| compound | symmetry | case | theory | remark | result |
|---|---|---|---|---|---|
| formation of adsorbed CH₃CH(CH₃)CH₃ from Al(CH₃CH(CH₂)CH₃)* and H*, leaving Al*, on the Al-terminated NiAl(100) facet | - | - | harmonic transition-state theory on r²SCAN+rVV10//rev-vdW-DF2 | the same calculation in rev-vdW-DF2 missed its lab check on barriers | log₁₀(k1/s⁻¹), forward step, per site with θ = 1 for each adsorbed reactant, T = 200 °C -6.7; log₁₀(k1/s⁻¹), forward step, per site with θ = 1 for each adsorbed reactant, T = 300 °C -3.2; log₁₀(k1/s⁻¹), forward step, per site with θ = 1 for each adsorbed reactant, T = 400 °C -0.8; common logarithm of the rate constant of the back reaction in s⁻¹ per site, at 300 °C and unit coverages -0.6 |
| amorphous ternary oxide containing indium and gallium in a mole ratio of 1 to 5 | - | O atom (bonded to 3 Ga; 2.52 Å from the defect) at an O vacancy (charge +2; the missing O was bonded to 2 In and 2 Ga; nearest metals Ga at 1.7 Å, Ga at 2.2 Å, In at 2.5 Å, In at 2.9 Å and Ga at 3.1 Å) | LAK on r²SCAN geometries | such values missed their lab check; a learned potential made the glass; includes a lasting rearrangement of the glass | electric quadrupole coupling constant C_Q of the O-17 nucleus 3.54 MHz |
| the reaction Ni(EtCp)2* → Ni(cyclo[C(CHCH3)CHCHCHCH])(EtCp)* + H* on Al-terminated Ni2Al3(10-11) | - | - | optB88-vdW//rev-vdW-DF2 | this method puts whole depositions too far uphill | energy change of the surface reaction, each species adsorbed on its own -2.68 eV |
| amorphous ternary oxide containing indium and zinc in a mole ratio of 1 to 3 | - | Zn atom (bonded to 4 O; 3.69 Å from the defect) at an O vacancy (charge +2; the missing O was bonded to 1 In and 3 Zn; nearest metals Zn at 2.2 Å, Zn at 2.2 Å, In at 2.6 Å, Zn at 2.6 Å and Zn at 3.5 Å) | HSE06 on r²SCAN geometries | such values missed their lab check; a learned potential made the glass | nuclear quadrupole coupling constant C_Q of ⁶⁷Zn -18.5 MHz |
| In-Ga-Zn oxide (amorphous, 1:4:1 metal atomic ratio) | - | Ga atom (bonded to 4 O; 3.00 Å from the defect) at an O vacancy (charge 0; the missing O was bonded to 2 Ga and 1 Zn; nearest metals Ga at 1.5 Å, Ga at 1.6 Å, Zn at 2.7 Å, Ga at 3.0 Å and Ga at 3.5 Å) | HSE06 on r²SCAN geometries | such values missed their lab check; a learned potential made the glass | ⁷¹Ga quadrupole coupling C_Q (eQV_zz/h) -13.4 MHz |
| hydroxylated ZnO(101̄0) surface of wurtzite with 3.0 terminal OH, 3.0 bridging OH and 3.0 H₂O molecules per nm² | - | surface O atom (bonded to 3 Zn, and to Mg of the adsorbate; 1.4 Å below the adsorbate-free surface's top heavy atom) beside the adsorbed product of the step O-H* + MgCp2 → O-Mg(C5H5)* + CpH, coverage = 0.75/nm2 | PBEsol ΔSCF on r²SCAN+rVV10 geometries | its lab check passed, but had no case like this; the product may have lower forms | O 1s BE (vs. E_vac of the adsorbate-free surface, one-point calibration to experiment) 535.13 eV; O 1s relative binding energy (substrate line set to zero) 0.09 eV |
| RuO₄ on a GaN(0001) slab with NH₂ on three out of four top Ga atoms and NH₃ on the others | - | undissociated, 0.95 molecules/nm² | r²SCAN+rVV10 | the gap nearly closes, so it's sensitive to the cell and method; the slab has an unscreened polarization field | surface deformation energy 0.02 eV; energy cost of distorting the adsorbate from its free geometry to its adsorbed geometry 0.01 eV; adsorbate-surface interaction energy relative to the deformed fragments -0.50 eV; non-local van der Waals contribution to the adsorption energy -0.24 eV; adsorption-induced change in zero-point energy 0.01 eV; top harmonic vibrational wavenumber of the adsorbate 977 cm^-1 |
| thermal ALD of TiAl on Al-terminated γ-TiAl(110) from Ti(CH3)Cl3, then Al(CH3)3 | - | doses: 10 Pa for 2 s then 100 Pa for 10 s, with 5 s purges | a mean-field microkinetic model on r²SCAN+rVV10//rev-vdW-DF2 (worse than guessing on published processes) | this model missed its lab check; growth from the precursor alone may be false; the model has no sink for the precursor's carbon, so any that stays limits growth; saturation is unsure, as dense layers rebuild the surface; the slab's lower magnetic state isn't used; no growth of TiAl, with solid C favoured; that may be false, as this functional puts deposition too far uphill; the co-reactant alone keeps depositing its own metal; the precursor alone deposits more if its residues can form a compound; not yet steady | net Al GPC at 400 °C 0.47 atoms/nm² |
| Ir | Fm-3m | cleavage through a sheet of Sc on Ir sites in the (111) plane, 3.91 Sc per nm² or 1 per 4 primitive cells of the plane, neutral cell, cut between atomic planes 2.22 Å apart | r²SCAN | this method missed its lab check | segregation energy per Sc atom from the bulk to the relaxed fracture surface (negative for an embrittler) -0.28 eV; relative change in relaxed work of separation with respect to the pure crystal -3.5 % |
| wurtzite AlN | P63mc | Ti on Al's site next to Zr on Al's site, in its lowest form at each charge | r²SCAN | not checked against measurements | (+/0) defect level above the top of the valence band 3.41 eV; shift per unit pressure of the (+1/0) defect level measured from the valence band edge, ET − EV 3 meV/GPa; pressure coefficient of the energy separation from the (+1/0) level up to the CBM 39 meV/GPa |
| amorphous In-Ga-Zn oxide (In:Ga:Zn = 2:1:3) | - | O atom (bonded to 4 In; 3.67 Å from the defect) at an O vacancy (charge 0; the missing O was bonded to 1 In and 2 Zn; nearest metals Zn at 1.2 Å, In at 1.8 Å, Zn at 2.5 Å, Zn at 3.3 Å and Zn at 3.3 Å) | r²SCAN | not checked against measurements; a learned potential made the glass; with the core hole its sign may differ | initial-state O 1s core-level binding energy shift relative to the O average in the defect-free film -0.09 eV; O 1s binding energy shift without final-state effects, relative to the same atom in the absence of the defect 0.15 eV |
| α-GeSe | Pnma | Er on Ge's site | DD-RSH-CAM + a hydrogenic model with r²SCAN's band mass | this method missed its lab check; 4f levels left out | (+/0) defect level above the top of the valence band 1.30 eV; (+/0) defect level below the bottom of the conduction band 0.01 eV |
| monoclinic HfO₂ | - | O vacancy paired with a Lu atom occupying a Hf lattice site, charge 0, spin 1/2, on the O site with 3 Hf at a mean 2.08 Å, about C1 symmetry, nucleus: O with 3 Hf at 2.05 to 2.11 Å, 2.11 Å from the atom with the most spin | HSE06 | - | Fermi contact hyperfine coupling a_iso of ¹⁷O -5.50 MHz; axial component of the ¹⁷O hyperfine tensor, (A∥ − A_iso)/2 -3.22 MHz; Voronoi atomic spin population ρ 0.050 electrons; Ns↑ − Ns↓ in the atom's PAW sphere 0.001 electrons; atomic p spin population ρp (PAW sphere) 0.008 electrons |
| •O≡Hf3 center near the interface of a-HfO₂ with single-layer WS₂ | - | 1.8 Å into the amorphous HfO2 from interface 1, total charge 0, reaction: O-H + H′2 → O-H′ + HH′ | HISS | one path at one site in one model; an end point may not be fully relaxed; not checked against measurements | final-state energy EFS measured from the neutral passivated site and gas-phase H₂ at infinite separation 0.13 eV |
| gaseous Ge(MeCp)2 | - | name: bis(methylcyclopentadienyl)germanium | ωB97X-D3(BJ) | - | distance from the Ge centre to the nearest ligand C atom 2.284 Å; largest Ge–C separation between centre and ligand 2.782 Å; MeCp-Ge-MeCp angle 151 degrees |
| C on O's site near the interface of amorphous Al2O3 on amorphous InGa3Zn2O8 | - | 5.9 Å into the amorphous InGa3Zn2O8 from interface 1 | HISS | one site in one model; one charge is only metastable; the glass itself may hold the carrier; includes a wider rearrangement of the stack; an unsure charge correction; the same calculation in HSE06 missed its lab check | (+6/+4) charge transition level above the VBM of amorphous InGa₃Zn₂O₈ 4.52 eV |
| α-Al2O3 | R-3c | interstitial Rh, charge +1, spin 1, about S6 symmetry, nucleus: Al with 6 O at 1.83 to 1.98 Å, 3.7 Å from the atom with the most spin, mean of 6 alike | HSE06 | the isotropic part lacks core polarization | isotropic hyperfine parameter a for ²⁷Al 3.08 MHz; b(²⁷Al) = (A∥ − A_iso)/2 0.56 MHz |
| m-O₂Zr | - | interstitial H paired with a Nb atom occupying a Zr lattice site, charge -1, spin 1/2, about C1 symmetry, nucleus: Nb with 1 H at 1.77 Å and 7 O at 2.08 to 2.34 Å, part of the defect and with the most spin | DD-PBE0 on HSE06 geometries | transition-metal guests' couplings missed their lab check; the orbital term is left out, and may be large | axial part (A∥ − A_iso)/2 of the niobium-93 hyperfine tensor -97.3 MHz |
| N₂ interstitial in amorphous InGaZnO₄ with a low mass density of 5.53 g cm⁻³ | - | mean over sites beside voids | HSE06 | a learned potential made the glass; not checked against measurements; a lower hop is often missed; one hop doesn't show how mobile it is | smallest site-to-site hopping barrier of N₂ (one hop, charge 0) 1.85 eV |
| O abstraction from HCHO* to give CH₂* and O* on Mo(110) bearing 1.7 PhEt per nm² | - | 1.75 nm² cell, PhEt: ethylbenzene | harmonic transition-state theory on rev-vdW-DF2 | this method missed its lab check on clean surfaces' barriers; the search may have missed a lower arrangement of the layer | log10 of the rate constant of the forward reaction in s⁻¹ at 200 °C 9.0; log10 of the rate constant of the forward reaction in s⁻¹ at 300 °C 9.8; log10 of the rate constant of the forward reaction in s⁻¹ at 400 °C 10.3; common logarithm of the rate constant of the back reaction in s⁻¹ per site, at 300 °C and unit coverages -5.5 |
| N-doped 2H-MoTe₂ (P63/mmc) with 1.56% of Te sites substituted (4.1×10²⁰ cm⁻³) | - | layered bulk crystal, periodic neutral dopants, pristine r2SCAN+rVV10 cell, no SOC | r²SCAN on r²SCAN+rVV10 geometries | not checked against measurements; its carriers are neither clearly free nor bound; the valence band edge is ill-defined | calculated average position of the spin-majority impurity-derived gap band with respect to the valence band top 0.10 eV; calculated lower edge of the spin-up (majority) impurity band in the bandgap relative to EV 0.07 eV; calculated upper limit of the majority-spin band of impurity gap states above the valence-band maximum (VBM) 0.14 eV; fractional occupancy f of the majority-spin impurity band within the gap 94 %; N contribution to the majority-spin impurity band in the band gap 7 %; weight of the majority-spin in-gap impurity band on the neighbors of N 13 % |
| AsGa | - | interstitial Au, q = +1, no scattering by free electrons or holes | HSE06 (partly with r²SCAN force constants) + T-matrix and Boltzmann transport | the same calculation in r2SCAN missed its lab check on dopants that give free carriers; the defect's scattering is probably a little low; rough, as an atom is too loosely held to be harmonic | kL (300 K, defect conc. 1e17 cm⁻³) 45.9 W m⁻¹ K⁻¹; kL (300 K, defect conc. 1e18 cm⁻³) 43.8 W m⁻¹ K⁻¹; κph (T = 300 K, n_def = 1 × 10¹⁹ cm⁻³) 34.8 W m⁻¹ K⁻¹; 300 K lattice thermal conductivity at a defect density of 1E20 cm-3 17.5 W m⁻¹ K⁻¹; lattice thermal conductivity at 300 K for a defect concentration of 1 × 10²¹ cm⁻³ 5.87 W m⁻¹ K⁻¹ |
| cubic In₂O₃ | - | N atom occupying an O lattice site paired with a Hf atom occupying an In lattice site, net charge 0, at the In lattice position having 6 O atoms 2.13 to 2.23 Å away | r²SCAN | - | Bader partial charge q on one oxygen atom lying 3.2 Å from the defect center -1.29 e; Bader partial charge q on one oxygen atom lying 3.4 Å from the defect center -1.28 e; Bader partial charge q on one indium atom lying 3.5 Å from the defect center 1.93 e; average Bader charge of 2 O atoms 3.6 Å from the defect center -1.29 e; Bader partial charge q on one indium atom lying 3.8 Å from the defect center 1.93 e; Bader partial charge q on one oxygen atom lying 4.4 Å from the defect center -1.29 e |
| In-Ga-Zn oxide (amorphous, 2:1:1 metal atomic ratio) | - | In atom (bonded to 6 O; 3.98 Å from the defect) at interstitial H (charge -1; as a hydroxyl; nearest metals Zn at 2.4 Å, Zn at 2.4 Å, Ga at 2.8 Å, In at 2.9 Å and Ga at 3.0 Å) | LAK on r²SCAN geometries | such values missed their lab check, which had only other elements; a learned potential made the glass; it may ionize in a larger cell; metals trap two of the electrons, and in HSE06 such forms are almost never as stable as charge +1 | C_Q(¹¹⁵In) 236 MHz |
| the reaction Al(N(CH3)2)(acac)* → Al(acac)* + N(CH3)2* on Al/Cu-terminated η2-CuAl(001) (axes b < c < a) | - | acac: acetylacetonate | optB88-vdW//rev-vdW-DF2 | this method puts whole depositions too far uphill | energy change of the surface reaction, each species adsorbed on its own 0.48 eV |
| unpassivated (110) face of rutile-structured GeO₂ | - | ordered monolayer of the amine C4H11N (R-NH2 → RNH2*, R = butyl), coverage 3.74 molecules nm⁻², 2 per surface cell | rev-vdW-DF2 | this kind of calculation missed its lab check; sensitive to the slab's thickness | ML thickness (top atom of uncoated substrate to top atom of film, leaving out H) 4.2 Å |
| AsB | No. 216 | [112̄] shear on (111) at fixed hydrostatic p = 8 GPa, other σij relaxed, σ and ε taken with respect to the unsheared state at p | r²SCAN | - | B-As bond length (most elongated bond of this type) under a shear strain of 0% 2.037 Å; B-As bond length (most elongated bond of this type) under a shear strain of 1.4% 2.041 Å; B-As bond length (most elongated bond of this type) under a shear strain of 3.5% 2.047 Å; B-As bond length (most elongated bond of this type) under a shear strain of 7% 2.057 Å; B-As bond length (most elongated bond of this type) under a shear strain of 10.5% 2.067 Å; B-As bond length (most elongated bond of this type) under a shear strain of 14% 2.076 Å |
| surface reaction SiH₂Cl₂(ads) → SiH₂Cl(ads) + Cl(ads) on Ni/Si-terminated NiSi(111) initially covered with CO at 8.6 per nm² | - | slab area 1.16 × 10⁻¹⁴ cm² per cell | r²SCAN+rVV10//rev-vdW-DF2 | not checked against measurements; the surface itself rearranges; the layer rearranges into a higher form than its reference, and a lower one may exist | energy change of the surface reaction, each species adsorbed on its own -0.12 eV |
| WCl₅ adsorbed on fluorinated anatase TiO₂(101), with 5.2 terminal F and 5.2 bridging F per nm² | - | undissociated, 0.86 molecules/nm² | r²SCAN+rVV10 | not checked against measurements; the gap nearly closes, so it's sensitive to the cell and method | E_ads (negative for stable adsorption) -0.99 eV |
| an O vacancy with added OH near the interface of nitrided SiO2 on the polar faces of 4H-SiC | - | 0.9 Å into the amorphous SiO2 from interface 1, the Si face, (0001), of 4H-SiC against nitrided SiO2 | HSE06 | one site in one model | total spin moment in charge state -1 0.00 μ_B |
| pristine Ru(0001) | - | C atom (bonded to H and 2 C) of intact adsorbed HfCp2Me2, coverage = 0.99/nm2 | RPBE ΔSCF on r²SCAN+rVV10 geometries | not checked against measurements; partly dissociated, with a bond stretched by over 18% | core-level C 1s binding-energy shift (relative to C bonded to H, 2 C and Hf in gaseous HfCp2Me2, after adding the adsorbate-free surface's work function) -1.05 eV |
| a shorted capacitor of polar (Pca21) HfO2 (001) between W(110) electrodes | - | 8 cation planes thick, bcc W strained to fit the film, abrupt single-domain model, polarization counted from cubic fluorite, with 1/2 N added for each outermost cation at its top interface, polarized away from the top interface | RPBE on r²SCAN+rVV10 geometries | not checked against measurements | out-of-plane electric field in the film (negative when opposite to the polarization) 2.2 MV/cm |